First-principles data

[hybrid DFT (HSE06)] Al₃Co₂Nb (space group P4/mmm) (remark: doubtful: it includes the strain energy of another functional's geometry): formation enthalpy = -0.42 eV per atom